{"formula": "the reaction Ni(CH2CHCH2)(Cp)* → Ni(CH2CHCH2)* + (Cp)* on Al/Ni-terminated NiAl(110) precovered with 2.1 CH3CH(CH2)CH3 per nm²", "case": "0.94 nm² cell", "xc": "RPBE//rev-vdW-DF2", "remark": "DFT didn't follow the whole path; the clean surface's value is doubtful; it binds differently on the clean surface", "transition-state energy relative to that on the clean surface, both referenced to the gas phase [eV]": 0.06}
{"formula": "Si₂H₆ on the fluorinated β-Ga₂O₃(010) surface carrying 2.9 terminal and 8.7 bridging F atoms per nm²", "case": "undissociated, 0.73 molecules/nm²", "xc": "r²SCAN+rVV10", "remark": "the surface is metastable, as it has a lower form; at best metastable, as a reacted form is lower in r2SCAN+rVV10", "surface preparation energy (distortion to the adsorption geometry) [eV]": 0.19, "energy cost of distorting the adsorbate from its free geometry to its adsorbed geometry [eV]": 0.10, "adsorbate-surface interaction energy E_int at the adsorbed geometry [eV]": -1.22, "nonlocal vdW term of the adsorption energy [eV]": -0.31}